Computed values

Compound, Symmetry, Method, Remark, Result
Cu3Ge5P6(2 1 1) surface, I-43m, r²SCAN+rVV10, may be polar, specific surface energy 1.07 J/m2
In3O4, R-3m, r²SCAN+rVV10, -, computed minimum direct band gap 0.86 eV
Cu3Mg4Hg4Ga3Te14(1 7 0) surface, C222, r2SCAN meta-GGA, -, specific surface energy 0.31 J/m2
Tl5VO5, I-4, HSE06 hybrid DFT, -, computed band gap 2.27 eV